First-principles data

[ωB97M-V//ωB97X-D3(BJ)] gas-phase dissociative ionization e⁻ + NiCl2(OMe2) → NiCl(OMe2) + Cl⁺ + 2 e⁻ (remark: not checked against measurements; the double hybrid and the other functionals disagree): thermochemical threshold at 0 K = 16.34 eV